DFT results

formula	system	theory	WBI_min(Ti–Cl)	max Wiberg BO for Ti–Cl bonds	Wiberg bond index for Ti–O(aqua)
[TiCl5(H2O)]²⁻ in aqueous solution	octahedral, one unpaired electron	ωB97M-V/SMD//B3LYP-D4 with no outer waters	0.50	0.62	0.26